an unsupported (112) nanosheet comprising 8 cationic layers of t-Hf0.5Zr0.5O2 (P42/nmc) (orientation referred to a 3.6 Å × 3.6 Å × 5.2 Å cell, cation planes alternately Hf and Zr, 1 surface O replaced 1:1 with NH per 37 Å² on each face) was studied in PBEsol on r2SCAN+rVV10 geometries (remark: not checked against measurements; it may have no barrier to the lower form; sensitive to the arrangement of H; only metastable), where its magnitude of the vacuum potential step across the slab equals 0.61 eV.
Within r2SCAN on r2SCAN+rVV10 geometries, a substrate-free HfO2 film 5 cation layers thick, cut parallel to the (111) plane of the non-polar Pbcn crystal (H2O adsorbed on both surfaces at 2 per 48 Å² each, indexed to lattice parameters 4.9, 5.7 and 5.2 Å) (remark: not checked against measurements; sensitive to the arrangement of H) is found to have a magnitude of the vacuum potential step across the slab of 0.00 eV.
a free-standing (101) film of 5 cation layers cut from tetragonal (P42/nmc) ZrO2 (indexed on a 3.6 × 3.6 × 5.2 Å cell, with 5 H2O taken up on each face per 45 Å² cell) was studied in PBEsol on r2SCAN+rVV10 geometries (remark: not checked against measurements; some molecules are loosely bound and turn easily; sensitive to the arrangement of H), where its magnitude of the vacuum potential step across the slab equals 1.21 eV.
Within LDA on r2SCAN+rVV10 geometries, a substrate-free ultrathin film of anatase-type TiO2 (parent space group I41/amd, (100) orientation, 8 cation layers) (2×1 supercell, 4 HCl adsorbed on each surface per 72 Å² cell) (remark: not checked against measurements; sensitive to the arrangement of H) is found to have a magnitude of the vacuum potential step across the slab of 0.01 eV.
Within PBEsol on r2SCAN+rVV10 geometries, an isolated slab of 6 cation layers cleaved from bulk α-Ga2O3 (corundum, R-3c) along the (11-20) plane (H2O adsorbed on both surfaces at 2 per 39 Å² each, indexed to lattice parameters 5.0, 5.0 and 13.4 Å) (remark: not checked against measurements; sensitive to the arrangement of H) is found to have a magnitude of the vacuum potential step across the slab of 0.00 eV.
Within HSE06 on r2SCAN+rVV10 geometries, a free-standing fluorite-type CeO2 (Fm-3m) nanosheet with (100) faces and 6 cation layers (H2O uptake: 4 per 29 Å² per face) (remark: not checked against measurements; some molecules are loosely bound and turn easily; sensitive to the arrangement of H) is found to have a magnitude of the vacuum potential step across the slab of 0.00 eV and a change in ionization potential relative to the bare film (from the bulk VBM, averaged over both surfaces) of -0.22 eV.